DFT results

triclinic ordered Si0.625Ge0.375 (space group No. 1) by GGA-PBE -> D(E) averaged from about 0.4 eV below to about 0.4 eV above EF 0.141 states/eV per atom, enthalpy of mixing ΔH_mix with respect to pure Ia-3 silicon and Ia-3 germanium 22.85 meV atom⁻¹